Relaxed structures from a DFT study of interstitial H near the interface of HfO2 on Ge(001)

They can include metastable forms and reference structures, such as a clean host or a free molecule. Learned potentials proposed many of the starting structures, and made any amorphous part.

A periodic cell (Ge88H5Hf37O86, charge +1), relaxed in r2SCAN:
216
Lattice="11.3521 0 0 0 11.3521 0 -0.0988 -0.4446 27.7928" pbc="T T T"
Ge 11.063 8.82 0.446
Ge 3.35 4.944 0.508
Ge 5.836 7.967 0.547
Ge 8.723 -0.001 0.645
Ge 0.279 2.341 0.579
Ge 8.136 5.561 0.593
Ge 2.636 0.025 0.685
Ge 5.16 3.196 0.68
Ge 9.809 7.069 1.701
Ge 7.072 9.809 1.728
Ge 1.446 4.11 1.827
Ge 4.15 6.853 1.904
Ge 4.202 1.367 1.962
Ge 1.285 9.862 2.012
Ge 10.02 1.355 2.143
Ge 6.935 4.098 2.083
Ge 11.3 5.613 3.127
Ge 5.662 11.224 3.228
Ge 2.76 8.372 3.283
Ge 8.47 8.44 3.268
Ge 2.76 2.725 3.403
Ge 8.477 2.747 3.414
Ge 5.603 5.603 3.462
Ge 11.337 11.232 3.545
Ge 7.056 1.255 4.736
Ge 9.925 4.242 4.715
Ge 1.34 6.953 4.684
Ge 4.226 9.828 4.686
Ge 4.187 4.136 4.806
Ge 7.064 7.058 4.766
Ge 9.854 9.789 4.802
Ge 1.408 1.343 4.878
Ge 11.309 8.368 6.148
Ge 5.65 2.707 6.15
Ge 11.312 2.8 6.195
Ge 2.764 5.577 6.151
Ge 8.498 5.638 6.162
Ge 5.636 8.455 6.173
Ge 2.855 11.242 6.195
Ge 8.463 11.239 6.187
Ge 7.069 4.164 7.54
Ge 1.384 9.804 7.548
Ge 4.274 1.318 7.622
Ge 9.879 1.342 7.574
Ge 1.396 4.198 7.625
Ge 4.191 7.005 7.55
Ge 9.912 7.013 7.63
Ge 7.07 9.847 7.621
Ge 11.318 -0.109 8.948
Ge 5.627 5.582 8.949
Ge 5.695 -0.085 9.043
Ge 2.845 2.768 9.006
Ge 8.491 2.787 8.989
Ge -0.02 5.606 9.04
Ge 2.782 8.402 8.988
Ge 8.514 8.46 9.046
Ge 1.388 1.314 10.327
Ge 7.122 1.365 10.435
Ge 9.935 4.169 10.427
Ge 7.052 6.997 10.36
Ge 4.229 9.813 10.357
Ge 4.247 4.207 10.459
Ge 1.361 7.043 10.478
Ge 9.95 9.886 10.497
Ge 2.813 -0.095 11.702
Ge 0.016 2.698 11.789
Ge 5.699 2.762 11.845
Ge 8.511 5.644 11.778
Ge 5.619 8.387 11.771
Ge 8.594 0.037 11.906
Ge 2.741 5.585 11.873
Ge 0.007 8.479 11.982
Ge 4.153 1.344 13.119
Ge 7.043 9.925 13.079
Ge 7.286 4.075 13.212
Ge 1.318 4.139 13.267
Ge 4.178 6.991 13.253
Ge 9.896 7.001 13.341
Ge 1.522 9.955 13.316
Ge 10.086 1.378 13.431
Ge 5.875 5.652 14.315
Ge 5.494 -0.155 14.439
Ge 10.842 5.112 14.531
Ge 8.191 8.366 14.525
Ge 2.691 2.6 14.608
Ge 3.188 8.762 14.646
Ge 9.169 3.294 14.678
O 6.771 7.227 14.729
Ge 0.402 0.181 14.864
O 4.388 10.023 15.276
H 6.276 0.536 15.569
O 1.625 1.408 15.578
O 3.835 3.207 15.736
H -0.044 5.403 15.943
O 5.818 5.265 16.052
O 2.555 8.521 16.249
O 2.979 5.772 16.265
O 8.027 8.823 16.254
O 10.994 10.837 16.253
O 8.842 3.005 16.425
O 8.456 5.933 16.7
Hf 6.59 7.13 16.874
O 11.28 7.955 17.053
O 4.962 8.086 17.225
Hf 4.034 4.497 17.34
O 4.273 0.604 17.382
Hf 1.816 6.94 17.419
O 7.983 0.56 17.472
O 5.801 3.071 17.492
Hf 7.523 4.188 17.504
Hf 4.019 9.819 17.58
O 2.073 10.63 17.586
Hf 2.346 1.259 17.88
O 2.309 3.311 17.884
O 0.251 5.675 17.912
Hf 6.137 1.167 18.012
Hf 0.237 9.768 17.963
Hf 8.097 9.886 18.089
Hf 9.821 6.771 18.209
O 6.081 10.317 18.22
Hf 9.677 1.613 18.426
O 5.842 5.65 18.396
O 7.639 7.742 18.536
O 0.443 1.281 18.594
O 9.854 10.907 18.608
O 2.841 5.647 18.801
O 1.881 8.338 18.901
O 8.033 2.753 19.008
O 10.471 3.526 18.971
O 8.31 5.285 19.004
O 9.905 8.651 19.04
Hf 1.002 4.232 19.134
O 3.978 9.898 19.614
O 5.726 0.979 19.928
O 2.792 1.073 19.876
O 4.2 3.69 19.95
Hf 6.793 6.458 19.966
O 0.534 10.27 20.017
O 10.209 6.2 20.133
O 7.817 10.191 20.108
O 9.995 1.334 20.52
Hf 9.152 4.139 20.481
O 5.99 8.185 20.564
Hf 5.774 10.246 20.62
O 1.218 2.909 20.707
Hf 2.405 9.093 20.745
Hf 9.744 9.974 20.699
Hf 0.845 0.889 20.812
Hf 3.421 5.425 20.792
O 1.315 5.417 20.884
Hf 4.353 2.038 20.971
O 3.35 7.363 21.286
O 7.842 5.45 21.392
O 5.369 5.785 21.493
O 10.51 4.451 21.946
O 9.436 8.375 21.894
Hf 10.937 6.626 21.958
O 1.928 10.841 22.039
O 8.174 3.036 22.057
O 0.832 8.311 22.072
O 4.137 9.529 22.079
O 10.724 10.971 22.245
O 5.344 0.295 22.288
O 8.112 0.029 22.44
Hf 5.136 7.733 22.435
Hf 9.373 1.47 22.473
O 5.354 3.079 22.546
Hf 1.016 3.904 22.485
O 3.091 1.766 22.584
O 3.049 4.448 22.558
O 0.128 1.972 22.85
Hf 6.782 4.479 22.828
O 6.695 9.144 22.837
Hf 3.586 -0.159 23.312
Hf 0.577 9.821 23.44
O 0.837 5.771 23.505
O 9.62 6.463 23.532
O 6.786 6.646 23.451
Hf 8.383 8.175 23.699
Hf 6.682 -0.274 23.867
Hf 3.871 3.261 23.969
O 2.4 9.803 24.322
O 4.572 7.457 24.371
O 10.339 9.041 24.483
O 9.514 1.091 24.593
O 1.672 3.416 24.554
O 5.124 4.703 24.65
O 10.04 3.459 24.72
O 7.677 4.308 24.656
O 4.928 10.36 24.705
O 6.92 1.527 24.817
O 3.745 1.384 24.936
Hf 0.185 2.014 24.935
O 8.019 9.908 24.925
O 0.29 -0.05 25.01
Hf 9.433 5.419 25.215
Hf 1.505 5.713 25.404
Hf 6.063 6.365 25.353
O 8.088 6.989 25.55
Hf 3.632 8.861 25.631
Hf 9.762 10.631 25.618
H 4.249 1.042 25.682
Hf 8.4 2.483 25.683
O 2.18 7.48 25.821
O 11.12 5.717 26.243
O 2.862 4.741 26.613
O 5.227 7.851 26.684
O 10.76 2.204 26.824
H 0.287 8.016 26.926
O 8.486 0.54 26.959
O 8.615 4.185 27.005
H 5.59 2.367 27.073
O 3.325 10.003 27.243
O 6.635 6.048 27.641
O 9.879 9.777 27.586
O 1.417 0.767 27.728

A periodic cell (Ge88H5Hf37O86, charge +1), relaxed in r2SCAN:
216
Lattice="11.3521 0 0 0 11.3521 0 -0.0988 -0.4446 27.7928" pbc="T T T"
Ge 11.085 8.838 0.396
Ge 0.39 2.441 0.474
Ge 8.222 5.556 0.504
Ge 5.925 8.001 0.464
Ge 2.698 0.028 0.593
H 4.369 4.118 0.587
Ge 8.759 0.022 0.65
Ge 5.477 2.929 0.728
Ge 3.014 5.361 0.782
Ge 9.868 7.057 1.66
Ge 7.121 9.816 1.724
Ge 4.227 1.297 1.987
Ge 1.421 4.048 2.01
Ge 4.31 7.011 2.001
Ge 1.317 9.901 1.954
Ge 10.119 1.402 2.062
Ge 7.082 4.128 2.081
Ge 11.293 5.632 3.198
Ge 8.522 8.425 3.242
Ge 2.786 8.448 3.307
Ge 5.709 11.192 3.257
Ge 8.577 2.746 3.409
Ge 2.848 2.692 3.464
Ge 5.678 5.58 3.465
Ge 0.038 11.264 3.503
Ge 7.118 1.26 4.72
Ge 1.387 6.979 4.692
Ge 4.262 9.841 4.733
Ge 4.254 4.144 4.83
Ge 9.954 4.238 4.768
Ge 7.123 7.054 4.767
Ge 9.9 9.806 4.768
Ge 1.447 1.32 4.9
Ge -0.011 8.388 6.147
Ge 5.711 2.7 6.16
Ge 0.004 2.79 6.214
Ge 2.805 5.586 6.156
Ge 8.523 5.634 6.193
Ge 5.673 8.435 6.179
Ge 2.884 11.238 6.235
Ge 8.504 11.234 6.181
Ge 4.31 1.321 7.63
Ge 9.912 1.331 7.587
Ge 1.436 4.195 7.627
Ge 7.104 4.158 7.568
Ge 4.224 7.004 7.571
Ge 9.948 7.017 7.631
Ge 1.411 9.797 7.576
Ge 7.098 9.844 7.614
Ge -0.01 -0.119 8.972
Ge 5.707 -0.103 9.045
Ge 2.872 2.761 9.013
Ge 8.523 2.773 9.009
Ge 0.009 5.594 9.037
Ge 5.646 5.567 8.966
Ge 2.803 8.391 9.014
Ge 8.538 8.458 9.038
Ge 1.417 1.307 10.347
Ge 7.077 6.997 10.349
Ge 7.126 1.346 10.431
Ge 9.976 4.156 10.442
Ge 4.235 9.816 10.389
Ge 4.253 4.195 10.468
Ge 1.373 7.022 10.49
Ge 9.962 9.869 10.503
Ge 2.811 -0.098 11.759
Ge 0.043 2.671 11.824
Ge 5.698 2.744 11.839
Ge 8.542 5.651 11.76
Ge 5.634 8.367 11.769
Ge 8.587 0.015 11.893
Ge 2.748 5.561 11.887
Ge 0.007 8.45 11.987
Ge 7.299 4.073 13.148
Ge 7.056 9.897 13.072
Ge 4.169 1.351 13.173
Ge 4.196 6.963 13.244
Ge 1.33 4.133 13.312
Ge 1.489 9.916 13.344
Ge 10.055 1.334 13.423
Ge 9.902 6.983 13.365
Ge 5.901 5.623 14.294
Ge 5.513 -0.191 14.44
Ge 8.19 8.346 14.542
Ge 9.137 3.274 14.622
Ge 10.824 5.082 14.556
Ge 3.187 8.722 14.632
Ge 2.629 2.537 14.676
O 6.758 7.211 14.691
Ge 0.274 0.076 14.903
O 4.38 9.992 15.232
O 1.486 1.337 15.521
H 6.325 0.465 15.57
O 5.837 5.182 16.008
H 11.272 5.334 15.983
O 3.54 2.853 16.111
O 2.565 8.462 16.228
O 7.98 8.801 16.247
O 8.732 2.987 16.332
O 2.982 5.639 16.346
O 10.873 10.799 16.33
O 8.445 5.921 16.65
Hf 6.551 7.104 16.845
O -0.021 7.912 17.009
O 4.935 8.061 17.18
O 4.302 0.534 17.324
Hf 7.475 4.168 17.448
Hf 1.804 6.903 17.422
O 8.048 0.486 17.466
O 5.762 3.02 17.495
Hf 3.963 4.406 17.534
O 2.055 10.646 17.536
Hf 3.991 9.804 17.555
Hf 2.403 1.309 17.709
O 0.229 5.644 17.908
Hf 6.181 1.099 17.954
Hf 0.219 9.71 18.033
O 2.179 3.332 18.092
Hf 8.14 9.815 18.144
Hf 9.797 6.721 18.175
O 6.076 10.269 18.204
O 5.802 5.617 18.349
Hf 9.705 1.549 18.469
O 7.579 7.697 18.511
O 0.475 1.207 18.563
O 9.829 8.619 18.839
O 9.829 10.899 18.82
O 8.289 5.239 18.948
O 2.779 5.677 18.882
O 1.831 8.327 18.892
O 8.009 2.693 18.962
O 10.433 3.469 18.951
Hf 0.877 4.269 19.272
O 3.923 9.883 19.569
O 2.862 1.127 19.746
O 5.728 0.971 19.854
O 4.224 3.76 19.863
Hf 6.751 6.431 19.916
O 0.543 10.218 20.06
O 7.731 10.181 20.124
O 10.201 6.137 20.153
Hf 9.037 4.009 20.44
O 5.942 8.16 20.502
Hf 0.971 0.864 20.644
O 10.056 1.367 20.588
Hf 5.721 10.239 20.557
Hf 2.392 9.101 20.744
O 1.237 2.883 20.814
Hf 3.376 5.434 20.838
Hf 4.406 2.088 20.889
Hf 9.572 10.396 20.932
O 1.217 5.449 20.993
O 7.832 5.432 21.313
O 3.325 7.36 21.321
O 5.345 5.778 21.458
O 10.427 3.915 21.895
Hf 10.939 6.77 21.903
O 9.525 8.577 21.892
O 8.036 3.002 22.03
O 4.16 9.553 22.033
O 2.001 10.847 21.976
O 0.88 8.328 22.125
O 5.418 0.328 22.212
O 10.884 -0.129 22.36
O 8.354 0.141 22.35
Hf 5.144 7.76 22.385
O 3.196 1.759 22.473
O 5.316 3.161 22.509
O 3.016 4.419 22.544
Hf 0.988 3.905 22.602
Hf 9.654 1.832 22.712
Hf 6.769 4.491 22.737
O 6.735 9.214 22.721
Hf 3.636 -0.113 23.276
O 9.504 6.443 23.333
O 0.343 2.059 23.37
O 6.742 6.686 23.366
Hf 0.589 9.884 23.439
O 0.603 5.746 23.489
Hf 8.363 8.211 23.633
Hf 6.799 -0.184 23.715
Hf 3.831 3.225 23.977
O 4.577 7.484 24.319
O 2.424 9.893 24.298
O 9.539 3.415 24.406
O 10.319 9.063 24.428
O 9.281 0.986 24.607
O 4.986 10.43 24.613
O 6.707 1.62 24.741
O 1.836 3.726 24.675
O 7.354 4.531 24.71
O 3.086 1.421 24.918
O 4.827 4.719 24.869
O 7.96 9.891 24.887
Hf 9.344 5.394 25.036
O 0.282 -0.133 25.131
Hf 1.113 1.737 25.208
Hf 6.053 6.296 25.273
Hf 1.401 5.777 25.377
O 8.1 6.999 25.461
Hf 3.678 8.893 25.528
Hf 8.247 2.453 25.606
Hf 9.706 10.635 25.574
O 2.153 7.558 25.653
O 10.97 5.779 26.132
O 5.234 7.812 26.638
O 11.176 2.461 26.656
O 8.625 4.126 26.935
O 2.499 5.034 26.948
H 0.328 8.061 26.877
O 8.5 0.593 26.994
H 5.728 2.192 27.052
O 3.403 9.934 27.243
O 1.58 0.874 27.607
O 6.701 6.055 27.637
O 9.863 9.774 27.581

A periodic cell (Ge88H5Hf37O86, charge +1), relaxed in r2SCAN:
216
Lattice="11.3521 0 0 0 11.3521 0 -0.0988 -0.4446 27.7928" pbc="T T T"
Ge 0.135 2.131 0.359
Ge 8.153 5.49 0.526
Ge 5.882 7.952 0.475
Ge 11.127 8.721 0.453
Ge 5.119 3.21 0.626
Ge 3.349 5.014 0.598
Ge 2.655 11.34 0.643
Ge 8.796 11.202 0.687
H 0.782 3.58 0.966
Ge 9.831 6.998 1.676
Ge 7.081 9.759 1.736
Ge 4.207 1.36 1.915
Ge 4.223 6.913 1.92
Ge 6.922 4.08 2.033
Ge 1.306 9.85 2.003
Ge 10.028 1.304 2.166
Ge 1.645 4.296 2.188
Ge 11.273 5.67 3.249
Ge 5.677 11.227 3.203
Ge 2.799 8.399 3.29
Ge 8.498 8.391 3.253
Ge 8.481 2.768 3.383
Ge 5.64 5.597 3.448
Ge 2.82 2.622 3.494
Ge 0.052 11.223 3.559
Ge 7.084 1.252 4.714
Ge 9.926 4.223 4.748
Ge 1.383 7.006 4.728
Ge 4.259 9.841 4.694
Ge 4.234 4.139 4.817
Ge 7.093 7.04 4.773
Ge 9.87 9.785 4.779
Ge 1.426 1.308 4.952
Ge 5.698 2.713 6.156
Ge 11.328 2.799 6.221
Ge 2.799 5.585 6.156
Ge 8.514 5.633 6.186
Ge -0.016 8.406 6.17
Ge 5.669 8.457 6.168
Ge 2.896 11.225 6.238
Ge 8.488 11.241 6.171
Ge 4.313 1.33 7.629
Ge 9.895 1.337 7.583
Ge 1.422 4.211 7.624
Ge 7.095 4.17 7.564
Ge 4.222 7.017 7.553
Ge 9.941 7.023 7.631
Ge 1.413 9.811 7.587
Ge 7.097 9.857 7.61
Ge -0.007 -0.094 8.964
Ge 5.728 -0.079 9.043
Ge 2.874 2.784 9.001
Ge 8.52 2.793 8.998
Ge 0.015 5.623 9.04
Ge 5.651 5.598 8.956
Ge 2.813 8.402 9.005
Ge 8.543 8.48 9.035
Ge 1.422 1.333 10.329
Ge 7.078 7.031 10.347
Ge 7.147 1.373 10.435
Ge 9.971 4.184 10.421
Ge 4.257 9.829 10.362
Ge 4.26 4.23 10.455
Ge 1.39 7.053 10.491
Ge 9.974 9.897 10.5
Ge 2.845 -0.074 11.707
Ge 8.55 5.688 11.744
Ge 0.05 2.713 11.787
Ge 5.71 2.779 11.819
Ge 5.647 8.408 11.777
Ge 8.621 0.051 11.904
Ge 2.768 5.602 11.89
Ge 0.039 8.5 11.984
Ge 4.18 1.375 13.122
Ge 7.302 4.115 13.129
Ge 7.068 9.953 13.081
Ge 1.34 4.156 13.273
Ge 4.206 7.019 13.265
Ge 9.927 7.026 13.336
Ge 1.549 9.979 13.318
Ge 10.11 1.39 13.421
Ge 5.921 5.675 14.288
Ge 5.528 -0.114 14.444
Ge 10.846 5.12 14.515
Ge 8.232 8.399 14.52
Ge 2.705 2.615 14.617
Ge 9.148 3.325 14.586
O 6.806 7.259 14.693
Ge 3.221 8.8 14.656
Ge 0.425 0.2 14.876
O 4.396 10.087 15.267
H 6.31 0.576 15.572
O 1.64 1.426 15.572
O 3.853 3.221 15.737
H -0.051 5.38 15.937
O 5.89 5.261 16.015
O 2.582 8.542 16.245
O 8.067 8.864 16.239
O 8.722 3.053 16.285
O 3.043 5.795 16.261
O 11.032 10.83 16.258
O 8.498 5.986 16.645
Hf 6.624 7.161 16.839
O -0.024 7.955 17.02
O 5.022 8.159 17.16
O 4.334 0.656 17.441
Hf 7.511 4.217 17.431
Hf 4.054 4.498 17.357
Hf 1.856 6.947 17.403
O 8.065 0.578 17.512
O 5.795 3.096 17.507
Hf 4.088 9.876 17.605
O 2.124 10.663 17.582
Hf 2.401 1.276 17.943
O 2.322 3.324 17.896
O 0.291 5.667 17.861
Hf 0.3 9.76 17.954
Hf 6.226 1.214 18.08
Hf 8.134 9.903 18.105
Hf 9.86 6.753 18.156
O 6.147 10.367 18.207
O 5.833 5.7 18.338
O 7.658 7.776 18.508
O 0.478 1.288 18.649
Hf 9.717 1.589 18.556
O 9.914 10.889 18.667
O 2.847 5.65 18.802
O 10.465 3.533 18.894
O 8.305 5.296 18.93
O 1.919 8.362 18.867
O 8.013 2.754 18.957
O 9.968 8.614 19.019
Hf 0.986 4.234 19.137
O 4.036 9.92 19.624
O 2.827 1.087 19.914
Hf 6.791 6.502 19.91
O 5.792 0.976 19.987
O 4.224 3.696 19.966
O 0.599 10.281 20.008
O 10.243 6.125 20.069
O 7.886 10.208 20.15
Hf 9.127 4.134 20.414
O 5.98 8.21 20.528
O 10.023 1.486 20.625
O 1.192 2.913 20.736
Hf 2.431 9.127 20.714
Hf 9.82 9.909 20.688
Hf 5.844 10.277 20.721
Hf 0.863 0.906 20.849
Hf 3.402 5.412 20.793
O 1.299 5.406 20.88
Hf 4.408 2.055 21.021
O 7.878 5.531 21.3
O 3.33 7.367 21.258
O 5.366 5.786 21.425
O 9.387 8.319 21.84
O 10.472 4.364 21.914
Hf 10.873 6.603 21.917
O 8.083 3.11 21.962
O 0.762 8.291 21.951
O 4.113 9.562 22.063
O 1.89 10.831 22.067
O 10.684 10.959 22.244
O 5.293 0.344 22.355
Hf 5.087 7.77 22.378
O 8.016 0.322 22.519
O 3.103 1.77 22.525
Hf 0.983 3.933 22.51
O 3.024 4.447 22.563
Hf 9.393 1.664 22.655
O 5.305 3.149 22.653
Hf 6.77 4.531 22.678
O 6.659 9.269 22.726
O 0.266 1.924 23.032
O 6.687 6.728 23.344
Hf 3.521 -0.148 23.361
O 9.486 6.382 23.43
Hf 0.546 9.726 23.381
O 0.746 5.813 23.465
Hf 8.299 8.135 23.645
Hf 6.661 -0.219 23.905
Hf 3.73 3.245 24.023
O 2.386 9.652 24.231
O 4.515 7.454 24.306
O 9.465 3.341 24.409
O 10.28 8.922 24.385
O 9.501 0.872 24.634
O 1.638 3.621 24.573
O 7.227 4.618 24.629
O 4.853 10.427 24.726
O 2.848 1.338 24.91
O 7.956 9.843 24.902
O 6.875 1.511 25
Hf 0.873 1.658 24.971
O 4.647 4.716 25.018
O 0.328 -0.308 25.059
Hf 9.218 5.327 25.082
Hf 5.974 6.266 25.263
Hf 1.356 5.663 25.416
O 8.022 6.991 25.475
Hf 3.589 8.791 25.589
Hf 9.747 10.471 25.572
Hf 8.497 2.243 25.778
O 2.156 7.403 25.839
O 10.903 5.672 26.105
O 10.904 2.195 26.559
O 5.212 7.793 26.643
O 8.558 4.065 26.936
O 2.339 4.696 26.943
O 8.621 0.434 27.037
H 5.494 2.366 27.015
H 0.419 7.925 26.965
O 3.296 9.89 27.256
O 1.461 0.774 27.645
O 6.677 6.026 27.631
O 9.915 9.642 27.601

A periodic cell (Ge88H5Hf37O86, charge -1), relaxed in r2SCAN:
216
Lattice="11.3521 0 0 0 11.3521 0 -0.0988 -0.4446 27.7928" pbc="T T T"
Ge 0.371 2.436 0.448
Ge 5.85 7.928 0.514
Ge 8.183 5.546 0.552
Ge 11.255 8.841 0.576
Ge 3.319 4.987 0.664
Ge 8.847 11.236 0.738
Ge 5.195 3.282 0.809
Ge 9.879 7.062 1.669
Ge 7.088 9.766 1.729
Ge 1.593 10.182 1.799
Ge 1.448 4.1 1.937
Ge 4.173 1.381 1.971
Ge 4.176 6.908 1.967
Ge 10.163 1.35 2.109
Ge 7.006 4.157 2.122
Ge 11.286 5.616 3.17
Ge 2.723 8.478 3.211
Ge 5.65 11.204 3.2
Ge 8.499 8.398 3.258
Ge 8.546 2.732 3.372
Ge 2.727 2.663 3.458
Ge 5.636 5.628 3.495
Ge 0.094 11.167 3.491
Ge 1.382 6.995 4.649
Ge 7.076 1.253 4.683
Ge 9.94 4.226 4.735
Ge 4.226 9.812 4.683
Ge 4.199 4.124 4.79
Ge 7.091 7.071 4.797
Ge 9.88 9.812 4.758
Ge 1.383 1.295 4.925
Ge 5.678 2.704 6.127
Ge 2.777 5.588 6.125
Ge 11.325 8.382 6.119
Ge 11.326 2.799 6.217
Ge 8.514 5.631 6.175
Ge 5.652 8.473 6.18
Ge 2.881 11.234 6.211
Ge 8.471 11.24 6.154
Ge 7.078 4.164 7.54
Ge 4.204 7.008 7.539
Ge 1.398 9.799 7.549
Ge 4.298 1.324 7.616
Ge 9.878 1.339 7.568
Ge 1.417 4.213 7.616
Ge 9.939 7.024 7.617
Ge 7.085 9.871 7.612
Ge -0.023 -0.106 8.941
Ge 5.635 5.589 8.943
Ge 5.709 -0.075 9.045
Ge 2.864 2.78 8.992
Ge 8.5 2.789 8.989
Ge 0.004 5.62 9.034
Ge 2.795 8.399 8.99
Ge 8.534 8.48 9.023
Ge 1.405 1.324 10.315
Ge 7.063 7.027 10.333
Ge 7.131 1.372 10.437
Ge 9.955 4.179 10.414
Ge 4.239 9.824 10.358
Ge 4.247 4.221 10.452
Ge 1.377 7.05 10.487
Ge 9.962 9.894 10.493
Ge 2.824 -0.082 11.707
Ge 8.531 5.683 11.738
Ge 0.032 2.7 11.784
Ge 5.693 2.774 11.825
Ge 5.632 8.399 11.771
Ge 8.606 0.045 11.903
Ge 2.754 5.595 11.887
Ge 0.024 8.496 11.982
Ge 4.162 1.364 13.128
Ge 7.283 4.117 13.133
Ge 7.055 9.94 13.083
Ge 1.327 4.143 13.272
Ge 4.191 7.011 13.266
Ge 9.911 7.018 13.332
Ge 1.53 9.973 13.326
Ge 10.091 1.384 13.43
Ge 5.902 5.67 14.303
Ge 5.511 -0.132 14.448
Ge 10.833 5.114 14.514
Ge 8.219 8.389 14.53
Ge 2.689 2.603 14.629
Ge 9.126 3.326 14.59
O 6.79 7.252 14.716
Ge 3.199 8.787 14.664
Ge 0.405 0.188 14.889
O 4.388 10.062 15.281
H 6.293 0.559 15.578
O 1.622 1.414 15.587
O 3.83 3.21 15.756
H 11.286 5.383 15.934
O 5.87 5.255 16.032
O 8.684 3.06 16.286
O 3.019 5.776 16.286
O 2.564 8.524 16.256
O 8.06 8.85 16.255
O 11.026 10.806 16.273
O 8.48 5.976 16.678
Hf 6.613 7.15 16.858
O -0.04 7.942 17.052
O 4.994 8.122 17.194
O 4.311 0.644 17.445
Hf 4.037 4.482 17.379
Hf 1.838 6.934 17.427
O 8.066 0.577 17.541
O 5.781 3.078 17.521
Hf 7.496 4.206 17.462
Hf 4.078 9.857 17.614
O 2.111 10.644 17.604
O 2.307 3.312 17.919
O 0.273 5.656 17.896
Hf 2.378 1.26 17.961
Hf 0.285 9.749 17.982
Hf 6.207 1.187 18.073
Hf 8.127 9.891 18.12
O 6.14 10.352 18.143
Hf 9.843 6.745 18.196
O 5.827 5.678 18.36
O 7.642 7.766 18.529
Hf 9.706 1.576 18.614
O 0.46 1.282 18.665
O 9.906 10.877 18.685
O 2.836 5.641 18.824
O 10.448 3.522 18.934
O 1.905 8.349 18.892
O 8 2.754 18.991
O 8.297 5.29 18.96
O 9.948 8.61 19.049
Hf 0.971 4.216 19.166
O 4.042 9.9 19.634
O 2.82 1.071 19.921
Hf 6.777 6.485 19.935
O 5.781 0.94 19.98
O 4.212 3.69 19.97
O 0.584 10.272 20.034
O 10.224 6.122 20.109
O 7.862 10.212 20.159
Hf 9.105 4.124 20.455
O 5.982 8.197 20.551
O 10.014 1.448 20.667
Hf 2.429 9.115 20.739
Hf 9.801 9.931 20.724
O 1.18 2.896 20.757
Hf 3.386 5.401 20.815
Hf 5.832 10.262 20.768
Hf 0.863 0.89 20.901
O 1.284 5.393 20.899
Hf 4.413 2.043 21.017
O 7.852 5.511 21.331
O 3.325 7.355 21.281
O 5.35 5.774 21.45
O 10.463 4.333 21.936
O 9.396 8.33 21.861
O 8.078 3.099 22.009
Hf 10.887 6.59 21.95
O 0.777 8.268 21.984
O 4.126 9.55 22.07
O 1.902 10.809 22.073
O 10.71 10.942 22.277
O 5.311 0.337 22.371
Hf 5.091 7.753 22.407
O 3.102 1.756 22.499
Hf 0.968 3.892 22.549
O 8.072 0.298 22.584
O 5.3 3.12 22.643
O 3.005 4.42 22.569
Hf 9.416 1.682 22.735
Hf 6.748 4.518 22.724
O 6.66 9.268 22.745
O 0.269 1.904 23.066
Hf 3.524 -0.155 23.375
O 6.697 6.727 23.358
Hf 0.547 9.709 23.419
O 0.741 5.769 23.488
O 9.498 6.381 23.45
Hf 8.309 8.135 23.671
Hf 6.675 -0.216 23.944
Hf 3.717 3.221 24.018
O 2.407 9.631 24.216
O 4.53 7.44 24.32
O 9.481 3.337 24.441
O 10.281 8.91 24.411
O 1.641 3.581 24.604
O 9.61 0.891 24.707
O 7.249 4.628 24.651
O 4.855 10.44 24.754
O 2.819 1.293 24.851
O 4.695 4.703 24.925
O 7.97 9.848 24.924
O 6.958 1.504 25.015
O 0.356 -0.359 25.113
Hf 0.832 1.626 25.102
Hf 9.228 5.319 25.114
Hf 5.988 6.264 25.294
Hf 1.366 5.619 25.448
O 8.03 6.998 25.486
Hf 3.556 8.746 25.609
Hf 9.763 10.45 25.635
O 2.138 7.378 25.795
Hf 8.563 2.237 25.869
O 10.917 5.621 26.137
H 4.159 0.828 26.681
O 10.872 2.287 26.653
O 5.176 7.778 26.671
O 2.496 4.728 26.896
O 8.601 0.413 27.045
O 8.549 4.092 26.952
H 0.332 7.888 27.035
H 5.593 2.471 27.192
O 3.114 9.849 27.234
O 1.581 1.071 27.34
Ge 3.169 0.19 27.642
O 6.671 6.03 27.628
O 9.933 9.658 27.632
